Computed values

[r2SCAN meta-GGA] Ru1 Si1 Te4 [#14], 1:1 superlattice: avg. distance from Si to its 6 NNs = 2.893 Å, avg. distance from Ru to its 6 NNs = 2.672 Å
[WC] 2H delafossite copper gallium oxide: effective mass of electrons = 0.45 m0
[PET-OMat-S (machine-learned potential)] Au2 Ir3 [#166]: formation energy from the elements = 0.27 eV/atom
[GGA-PBEsol] Fe1 Ni4 Pt1 [#38]: net magnetic moment μ = 0.94 μB per atom
[r2SCAN meta-GGA] C3 Mo2 Nb2 [#166], 2:2 superlattice: DOS near E_F (about ±0.4 eV) = 0.440 states/eV per atom
[r2SCAN meta-GGA] zircon dysprosium vanadate: formation energy from the elements = -3.23 eV/atom
[BEEF-vdW] Ag1 Ta3 [#123]: formation energy from the elements = 0.25 eV/atom
[r2SCAN meta-GGA] LiNbO3-type zinc metatitanate [#161]: computed band gap = 3.23 eV [measured: ZnTiO3 (R-3): band gap 3.1 eV]
[BEEF-vdW] epsilon-Ag3Sn [Pmmn]: DOS near E_F (about ±0.4 eV) = 0.270 states/eV per atom
[HSE06+D3(BJ)] Hf1 S2 Se6 Ti1 Zr2 [#6], 1:1 superlattice: computed band gap = 0.88 eV
[GGA-PBEsol] Ba2 Cs1 K1 Sb2 [#187], 2:2 superlattice: formation energy from the elements = -0.81 eV/atom
[r2SCAN meta-GGA] La1 Mn1 Rh2 Y1 [#47], 1:1 superlattice: avg. distance from La to its 15 NNs = 3.350 Å
[HSE06 hybrid DFT] Ni1 Pd1 Si1 [#129]: computed band gap = 0.00 eV
[GFN1-xTB (tight binding)] WNbSe4 [P-6m2]: computed band gap = 0.00 eV
[PET-OMat-S (machine-learned potential)] Cr2 Re1 Ta4 W1 [#25]: isotropic shear modulus μ (Hill approximation) = 85.23 GPa, Hill-averaged Young's modulus = 228.1 GPa, max. Γ phonon freq. (computed cell) = 260.9 cm^-1, Poisson's ratio (Hill) = 0.338, polycrystalline longitudinal sound velocity = 4.714 km/s, transverse acoustic velocity v_T in polycrystalline form = 2.332 km/s
[GGA-PBEsol] Hf3 Sn1 [#223]: DOS near E_F (about ±0.4 eV) = 1.101 states/eV per atom
[GGA-PBEsol] CaC2-type barium peroxide: formation energy from the elements = -1.94 eV/atom [measured: formation enthalpy -629.7 kJ/mol (298 K)]
[GGA-PBEsol] Ba1 Ni1 S3 [#194] (remark: doubtful: the average over energy may be far from the value at the Fermi level itself, and can even change the other way): DOS near E_F (about ±0.4 eV) = 0.511 states/eV per atom
[DFT-LDA] C1 In1 O1 Y1 [#186] (remark: doubtful: it includes the strain energy of another functional's geometry): formation energy from the elements = -1.29 eV/atom
[mTASK] ordered Sn0.5Ge0.5Te, two-dimensional crystal (remark: doubtful): valence band maximum below the vacuum level = 4.67 eV
[r2SCAN+SOC] Cu2 S1 Sn1 Te2 [#44]: computed band gap = 0.00 eV
[MACE-MPA-0 (machine-learned potential)] Ba1 Cu1 O3 Sr1 [#59], 2:2 superlattice: V/N = 16.2 Å^3/atom
[GFN1-xTB (tight binding)] As1 In3 P2 [#119]: bulk modulus = 62 GPa
[OFR2] L12 MnNi3 (remark: doubtful: it includes the strain energy of another functional's geometry): formation energy from the elements = -0.14 eV/atom